Calculated properties

## Kr (P63/mmc), at 8 GPa
CHGNet 0.3.0+D3(BJ) (machine-learned potential) results
average volume per atom: 24.8 A^3/atom

## La2CdPtO6 (R-3), -1.2% uniaxial strain along [1-100]
PET-OMAD-S+D3(BJ) (machine-learned potential) results
average volume per atom: 13.4 A^3/atom

## In3CuAl3Ge2 (P-62m, hexagonal)
MACE-MPA-0 (machine-learned potential) results
average volume per atom: 20.1 A^3/atom

## Ru3Al2Si (Cmmm, orthorhombic)
MACE-MPA-0 (machine-learned potential) results
average volume per atom: 13.2 A^3/atom

## CdC2N2S2 (C2/c, monoclinic)
DFT-HSE06 results
average volume per atom: 20.9 A^3/atom

## A15 V3Co, under uniaxial strain of +2% in the [110] direction
HSE03 results
average volume per atom: 12.2 A^3/atom

## Ni3Pd3Ga2 (Pmmm, orthorhombic)
DFT-PBEsol results
average volume per atom: 12.8 A^3/atom

## Ag2In2STe3 (C2, monoclinic), at p = 3 GPa
DFT-HSE06 results
average volume per atom: 29.7 A^3/atom